First-principles data

crystal & symmetry & case & method & remark & result \\
\hline
YLuO3 & R-3c & - & DFT (r2SCAN) & - & directional harmonic mean hole mass ⟨1/m_h*⟩⁻¹ 0.916 m₀ \\
C2H4N4 & #14 & P = 0.5 GPa & r²SCAN+D3(BJ) & - & directional harmonic mean hole mass ⟨1/m_h*⟩⁻¹ 4.872 m₀ \\
scandium aluminum nitride (ScAl2N3) & #38 & - & HLE16 & - & directional harmonic mean hole mass ⟨1/m_h*⟩⁻¹ 0.472 m₀ \\
orthorhombic lanthanum tantalate & - & -3% strain applied along the [100] axis & DFT-PBEsol & doubtful & directional harmonic mean hole mass ⟨1/m_h*⟩⁻¹ 2.284 m₀ \\
R-Nb2O5 & C2/m & +2.4% uniaxial strain along [001], other dimensions held & hybrid DFT (HSE06) & doubtful & directional harmonic mean hole mass ⟨1/m_h*⟩⁻¹ 1.926 m₀ \\
In2Si2S5O & Cm & - & DFT-PBEsol & - & directional harmonic mean hole mass ⟨1/m_h*⟩⁻¹ 0.755 m₀; G_Hill 32.56 GPa; Young's modulus E in the Hill approximation 83.49 GPa; ν (Hill average) 0.282; longitudinal sound speed in the polycrystalline material 5.299 km s⁻¹ \\
C3H9ClSi & #11 & P = 8 GPa & DFT (LDA) & - & directional harmonic mean hole mass ⟨1/m_h*⟩⁻¹ 1.267 m₀ \\
lithium indium gallium iodide (LiIn2GaI4) & #10 & - & DFT (r2SCAN) & - & directional harmonic mean hole mass ⟨1/m_h*⟩⁻¹ 0.248 m₀ \\
lithium thioantimonite & #148 & (0001) in-plane biaxial strain of +2% & DFT (r2SCAN) & - & directional harmonic mean hole mass ⟨1/m_h*⟩⁻¹ 0.890 m₀; strain energy 3.261 meV/atom; mean in-plane stress σ_∥ (positive = tensile) 0.992 GPa \\
cadmium lead selenide (CdPb3Se4) & #121 & - & DFT-PBEsol & - & directional harmonic mean hole mass ⟨1/m_h*⟩⁻¹ 0.588 m₀ \\
magnesium sesquicarbide & #58 & P = 12 GPa & AM05 & - & directional harmonic mean hole mass ⟨1/m_h*⟩⁻¹ 1.173 m₀; median energy of optical excitations 4.755 eV \\
magnesium lead oxide (Mg2PbO4) & #12 & - & DFT (LDA) & doubtful & directional harmonic mean hole mass ⟨1/m_h*⟩⁻¹ 2.482 m₀ \\
C6H12N2PdS4 & #2 & - & EV93 & - & directional harmonic mean hole mass ⟨1/m_h*⟩⁻¹ 3.250 m₀ \\
Hf2ZrGeO8 & P-42m & - & DFT (r2SCAN) & doubtful & directional harmonic mean hole mass ⟨1/m_h*⟩⁻¹ 2.797 m₀ \\
indium(III) sulfide & #62 & - & rev-vdW-DF2 & - & directional harmonic mean hole mass ⟨1/m_h*⟩⁻¹ 1.324 m₀ \\
tetrachlorosilane & #217 & - & r²SCAN+rVV10 & - & directional harmonic mean hole mass ⟨1/m_h*⟩⁻¹ 1.996 m₀; median energy of optical excitations 10.98 eV \\
KScS2 & P63/mmc & - & DFT (r2SCAN) & - & directional harmonic mean hole mass ⟨1/m_h*⟩⁻¹ 0.602 m₀ \\
SrMg2P2O8 & P-3 & - & DFT-PBEsol & doubtful & directional harmonic mean hole mass ⟨1/m_h*⟩⁻¹ 4.523 m₀ \\
NaMgSbCl6 & P312 & - & DFT (r2SCAN) & doubtful & directional harmonic mean hole mass ⟨1/m_h*⟩⁻¹ 2.755 m₀ \\
BaSr3Hf4O12 & Amm2 & - & DFT (r2SCAN) & doubtful & directional harmonic mean hole mass ⟨1/m_h*⟩⁻¹ 1.940 m₀ \\
cesium palladium hydride (Cs2PdH6) & #225 & - & DFT (r2SCAN) & - & directional harmonic mean hole mass ⟨1/m_h*⟩⁻¹ 2.084 m₀; G_Hill 5.37 GPa; Young's modulus E in the Hill approximation 14.18 GPa; c11 20.17 GPa; c12 9.74 GPa \\
palmierite-type strontium orthovanadate & - & (10-10) in-plane biaxial strain of -1% & DFT-PBEsol & doubtful & directional harmonic mean hole mass ⟨1/m_h*⟩⁻¹ 2.003 m₀ \\
AlB3N4 & #38 & - & N12 & doubtful & directional harmonic mean hole mass ⟨1/m_h*⟩⁻¹ 1.362 m₀ \\
Ba2PbTe3 & P-3m1 & +2% biaxial strain in the (0001) plane, other dimensions held & DFT (r2SCAN) & - & directional harmonic mean hole mass ⟨1/m_h*⟩⁻¹ 0.661 m₀; strain energy 6.868 meV/atom; mean in-plane stress σ_∥ (positive = tensile) 1.374 GPa \\
In2BAl2P5 & I-4m2 & - & DFT-PBEsol & - & directional harmonic mean hole mass ⟨1/m_h*⟩⁻¹ 0.253 m₀; G_Hill 42.50 GPa; Young's modulus E in the Hill approximation 109.5 GPa; c11 145.8 GPa; c12 39.68 GPa \\
sodium lithium rhodium sulfide (NaLi2Rh3S6) & #148 & - & vdW-DF-cx & - & directional harmonic mean hole mass ⟨1/m_h*⟩⁻¹ 1.323 m₀ \\
ScSbSe3 & - & two-dimensional (2D) nanosheet, strained +0.8% along both in-plane axes & DFT-PBEsol & - & directional harmonic mean hole mass ⟨1/m_h*⟩⁻¹ 0.374 m₀; strain energy 0.853 meV/atom; mean in-plane stress (σ_xx + σ_yy)/2 (negative in compression) 0.758 N/m \\
PbSrH2O2ClBr & #156 & +1.6% strain applied along the [11-20] axis & DFT (LDA) & - & directional harmonic mean hole mass ⟨1/m_h*⟩⁻¹ 1.786 m₀; strain energy 0.615 meV/atom; longitudinal stress in uniaxial tension (+) or compression (−) 0.674 GPa \\
C7BrF4N & #33 & P = 1 GPa & rVV10 & - & directional harmonic mean hole mass ⟨1/m_h*⟩⁻¹ 2.885 m₀ \\
C2H8MnN2O4Te2 & #14 & P = 8 GPa & rVV10 & - & directional harmonic mean hole mass ⟨1/m_h*⟩⁻¹ 1.021 m₀; largest atomic spin magnetic moment 4.081 Bohr magnetons \\
strontium zirconium tin oxide (Sr2ZrSnO6) & #25 & - & HISS & doubtful & directional harmonic mean hole mass ⟨1/m_h*⟩⁻¹ 1.123 m₀ \\
Bi2Ge2O7 & #227 & -1.2% strain applied along the [001] axis & DFT-PBEsol & - & directional harmonic mean hole mass ⟨1/m_h*⟩⁻¹ 2.447 m₀; strain energy 1.351 meV/atom; longitudinal stress in uniaxial tension (+) or compression (−) -2.751 GPa \\